DFT-LDA gives ordered ZnS₀.₈Te₀.₂ in No. 119 a single-crystal elastic constant C13 of 63.91 GPa, a single-crystal elastic constant C33 of 102.8 GPa and a single-crystal elastic constant C44 of 45.65 GPa.